Calculated properties

r²SCAN+rVV10 gives C8H12N6O6 [P21/c] a theoretical direct band gap of 1.13 eV.
DFT-r2SCAN gives CaPd3P [P4/nmm] an elastic modulus c11 of 170 GPa, an elastic modulus c12 of 62.5 GPa, an elastic modulus c13 of 105 GPa, an elastic modulus c33 of 191 GPa, an elastic modulus c44 of 37.9 GPa and an elastic modulus c66 of 51.0 GPa.